First-principles data

| Crystal | Symmetry | Case | Theory | Result | measured |
|---|---|---|---|---|---|
| rhombohedral rubidium indium diselenide | R-3m | - | r2SCAN+rVV10 | ΔHf -1.04 eV/atom | - |
| trigonal cobaltous hydroxide | P-3m1 | double counting: following, kelvin: 600 | PBEsol+DMFT at 600 K, paramagnetic | paramagnetic DMFT band gap 4.0 eV; DMFT long-time local moment along one axis in the paramagnetic state, maximum over sites 2.9 μB; largest equal-time local moment along one axis in DMFT 2.90 μB | - |
| trigonal ordered Ga0.5Al0.5N | P3m1 | - | HSE | ΔHf -1.03 eV/atom | - |
| orthorhombic indium oxychloride | Pmmn | - | HSEsol | computed minimum direct band gap 4.42 eV; calculated density 4.51 g/cm^3; energy relative to competing phases -12 meV per atom | density 4.64 g/cm³ |
| Lu2MgCu2Zn | Cmcm | - | r²SCAN | cell volume per atom 18.2 Å³/atom | - |
| monoclinic Gd2(CN2)3 | C2/m | - | r2SCAN+rVV10 | maximum local magnetic moment 6.88 μB; saturation magnetic polarisation Js 0.00 T; magnetic energy difference ΔE = E_other − EFM (lowest-energy other order) -2 meV per magnetic atom | - |
| triclinic BaGa2SnSe6 | P1 | - | GGA-PBEsol | calculated density 5.31 g/cm^3 | BaGa2SnSe6 (trigonal, R3): density 5.253 g/cm³ (153 K, calculated from X-ray cell) |
| rhombohedral TlTaF6 | R-3m | - | HSE | net magnetization 0.00 μ_B/atom | - |